Compound; Symmetry; Case; Theory; Remark; Result
monoclinic HfO2; P2_1/c; interstitial N neighboring Ti at the Hf position, N↑ − N↓ equivalent to 0 μB at q = +1 and 1 μB at q = 0, higher-lying local minimum at q = +1; DD-r²SCAN; "a lower electronic state was found; one charge is never the lowest (negative U); such values missed their lab check"; "reorganization energy in charge state +1, from the optimized geometry of charge state 0 1.30 eV; mean number of phonons emitted (Huang–Rhys factor) on relaxing in charge state +1 from the charge 0 geometry 30; effective phonon energy at charge +1, +1/0 configuration coordinate 38 meV; reorganization energy in charge state 0, from the optimized geometry of charge state +1 1.34 eV; mean number of phonons emitted (Huang–Rhys factor) on relaxing in charge state 0 from the charge +1 geometry 33; effective phonon energy at charge 0, +1/0 configuration coordinate 36 meV"
wurtzite AlN; -; missing N atom neighboring B at the Al position, total magnetic moment 0 μB for q = +3 and 1 μB for q = +2; r²SCAN; such values missed their lab check; "reorganization energy in charge state +3, from the optimized geometry of charge state +2 1.22 eV; mean number of phonons emitted (Huang–Rhys factor) on relaxing in charge state +3 from the charge +2 geometry 34; effective phonon energy at charge +3, +3/+2 configuration coordinate 32 meV; reorganization energy in charge state +2, from the optimized geometry of charge state +3 1.30 eV; mean number of phonons emitted (Huang–Rhys factor) on relaxing in charge state +2 from the charge +3 geometry 33; effective phonon energy at charge +2, +3/+2 configuration coordinate 35 meV"